[ωB97X-D3(BJ)] gaseous TiCp(OH)2⁺, singlet, cation of: (cyclopentadienyl)dihydroxotitanium: Hirshfeld atomic charge of Ti = 0.76 e, Hirshfeld charge on the Cp ligand = 0.38 e, net charge of each hydroxo group from Hirshfeld population analysis = -0.07 e